compound	symmetry	method	remark	threshold energy hν for an absorption coefficient of 1 per micron [eV]
chalcopyrite MgSiAs2	I-42d	r2SCAN with independent particles and HSE06's gap, where absorption reaches 1 per μm	0.84 eV above the gap	2.60